Computed values

Compound  Case  Functional  Remark  Adsorption energy (negative if bound) [eV]
WF6 adsorbed on α-cristobalite SiO2(101) with 4.9 single silanols per nm²  coverage 0.61 per nm², intact  CCSD(T)-corrected RPA+rSE//r2SCAN+rVV10  not checked against measurements  -0.31